At the HSE06 level, Hf substituting for Ni in LaNiO2 (P4/mmm) (1 in 8) (remark: doubtful) shows a total spin magnetic moment of the cell of 5.111 μ_B and a largest atomic spin magnetic moment of 1.043 μ_B.

At the LDA level, a Sn-on-Cu substitution (SnCu) in chalcopyrite CuAlS2 (1 in 10) (remark: doubtful) shows a total spin magnetic moment of the cell of 0.260 μ_B and a largest atomic spin magnetic moment of 0.123 μ_B.

At the HSE06 level, neutral interstitial Al (Al_i) in ordered In0.375Al0.625P (R3m) (48-atom cell) (remark: doubtful) shows a total spin magnetic moment of the cell of 0.500 μ_B and a largest atomic spin magnetic moment of 0.034 μ_B.

At the mBEEF level, a Mo-on-Ta substitution (Mo_Ta) in trirutile Ta2VO6 (1 in 8) (remark: not the ground state) shows a total spin magnetic moment of the cell of 13 μ_B and a largest atomic spin magnetic moment of 2.386 μ_B.

At the r2SCAN level, neutral antisite W on the Ir sublattice (WIr) (site 3 of 3) in WIr2Co (Amm2) (32-atom cell) (remark: doubtful) shows a total spin magnetic moment of the cell of 9.53 μ_B.

According to mTASK, Nb substituting for Ge in thortveitite-type Sc2Ge2O7 (C2/m) (1 in 6) has a total spin magnetic moment of the cell of 1 μ_B and a largest atomic spin magnetic moment of 0.759 μ_B.

According to r2SCAN, a neutral Na vacancy in NaCd2GaO4 (I-42m) (40-atom cell) has a total spin magnetic moment of the cell of 0.926 μ_B and a largest atomic spin magnetic moment of 0.089 μ_B.

At the PBEsol level, neutral interstitial Sb (Sb_i) in Cs2SbSnH (P-1) (30-atom cell) (remark: doubtful: the moment doesn't fit the electron count, so bands are partly filled on this k-mesh) shows a total spin magnetic moment of the cell of 0.766 μ_B and a largest atomic spin magnetic moment of 0.119 μ_B.

At the HSE06 level, neutral antisite P on the Zn sublattice (PZn) in Ca2AgZn2P3 (P63/mmc) (48-atom cell) (remark: doubtful) shows a total spin magnetic moment of the cell of 0.000 μ_B and a largest atomic spin magnetic moment of 0.059 μ_B.

At the r2SCAN level, a neutral vacant In site (VIn) (next to 1 As and 3 Sb) in In3Al4AsSb6 (R3m) (42-atom cell) (remark: doubtful: the moment doesn't fit the electron count, so bands are partly filled on this k-mesh) shows a total spin magnetic moment of the cell of 0.723 μ_B and a largest atomic spin magnetic moment of 0.188 μ_B.

At the LDA level, neutral antisite Se on the Tl sublattice (SeTl) in TlCuSe (P4/nmm) (24-atom cell) (remark: doubtful) shows a total spin magnetic moment of the cell of 0.007 μ_B and a largest atomic spin magnetic moment of 0.001 μ_B.

At the MS1 level, a Cl-on-F substitution (ClF) (site 1 of 3) in NiBiF5 (C2/c) (1 in 20) (remark: not the ground state) shows a total spin magnetic moment of the cell of 8 μ_B and a largest atomic spin magnetic moment of 1.785 μ_B.

At the r²SCAN+D4 level, neutral antisite Al on the As sublattice (AlAs) (site 3 of 5) in ordered In0.4Al0.6As (Cm) (30-atom cell) (remark: doubtful: the moment doesn't fit the electron count, so bands are partly filled on this k-mesh) shows a total spin magnetic moment of the cell of 0.900 μ_B and a largest atomic spin magnetic moment of 0.163 μ_B.

According to SCAN+rVV10, Si substituting for As in Ca3AsP2 (P-62m) (1 in 6) (remark: doubtful: the moment doesn't fit the electron count, so bands are partly filled on this k-mesh) has a total spin magnetic moment of the cell of 0.500 μ_B and a largest atomic spin magnetic moment of 0.074 μ_B.

According to PBEsol, Bi substituting for Sn in MgSnF6 (R-3) (1 in 4) has a total spin magnetic moment of the cell of 1 μ_B.

According to r2SCAN, a neutral vacant H site (VH) (6-fold site) in a sheet of LaH2Cl (72-atom cell) has a total spin magnetic moment of the cell of 1 μ_B and a largest atomic spin magnetic moment of 0.064 μ_B.

According to r2SCAN, Mo substituting for Ga in delafossite CuGaO2 (R-3m) (14.3% Mo) has a total spin magnetic moment of the cell of 3 μ_B.

At the PBEsol level, a N-on-O substitution (NO) (site 3 of 3) in α-BaZrP2O8 (C2/m) (1 in 24) shows a total spin magnetic moment of the cell of 1 μ_B and a largest atomic spin magnetic moment of 0.487 μ_B.

At the r2SCAN level, a neutral vacant Cs site (VCs) in CsKNa2Te2 (P4mm) (24-atom cell) (remark: doubtful) shows a total spin magnetic moment of the cell of 0.491 μ_B and a largest atomic spin magnetic moment of 0.045 μ_B.

At the r2SCAN level, a neutral Cl vacancy in Ba3InSe4Cl (I4/mcm) (36-atom cell) (remark: doubtful: the cell's symmetry or starting geometry may have kept it from a lower structure) shows a total spin magnetic moment of the cell of 0.251 μ_B and a largest atomic spin magnetic moment of 0.009 μ_B.

According to r²SCAN+D3(BJ), N substituting for O (next to 1 V) in TaV3O10 (P-4m2) (5% N) has a total spin magnetic moment of the cell of 1 μ_B and a largest atomic spin magnetic moment of 0.552 μ_B.

According to LDA, a Cu-on-Mg substitution (CuMg) in ordered Mg0.5Hg0.5O (R-3m) (1 in 13) has a total spin magnetic moment of the cell of 0.999 μ_B and a largest atomic spin magnetic moment of 0.585 μ_B.

According to PBEsol, a Ca-on-K substitution (CaK) in KAuH3 (I4/mmm) (1 in 8) (remark: doubtful) has a total spin magnetic moment of the cell of 0.327 μ_B and a largest atomic spin magnetic moment of 0.014 μ_B.

At the r2SCAN level, neutral antisite Al on the P sublattice (AlP) (site 3 of 8) in ordered Ga0.125Al0.875P (P3m1) (48-atom cell) shows a total spin magnetic moment of the cell of 2 μ_B and a largest atomic spin magnetic moment of 0.324 μ_B.